Calculated properties

Task: estimate the PBE result for tetragonal AlGe$_2$TaO$_6$ [P4/mmm, No. 123].
Answer: electron effective mass 0.24 mₑ

Task: estimate the AM05 result for SnSiO4 [P63mc].
Answer: electron effective mass 0.53 mₑ

Task: estimate the PBE result for rhombohedral LuScO$_3$ [R$\bar{3}$c, No. 167].
Answer: electron effective mass 0.66 mₑ

Q: What does rev-vdW-DF2 give for monoclinic ordered W$_{0.25}$Mo$_{0.75}$O$_3$ [Pm, No. 6] (uniaxial [100] strain of -2.4%)?
A: The electron effective mass is 0.60 mₑ.

Q: What does MS2 give for orthorhombic Ti$_2$PbBaO$_6$ [Pmm2, No. 25] (remark: doubtful)?
A: The electron effective mass is 0.73 mₑ.

Task: estimate the PBE+D3(BJ) result for Zn3SSe2 [P3m1].
Answer: electron effective mass 0.13 mₑ

Task: estimate the r2SCAN result for monoclinic Ge$_8$S$_2$Se$_5$Te [Pm, No. 6] (uniaxial [100] strain of +1%) (remark: doubtful: the result may have an error that comes from the set-up or the analysis).
Answer: electron effective mass 0.28 mₑ

Q: What does PBEsol give for 10H-ZnS [P63mc]?
A: The electron effective mass is 0.17 mₑ.
Experimentally, ZnS (phase not stated) has an electron mass of 0.28 m_e (300 K).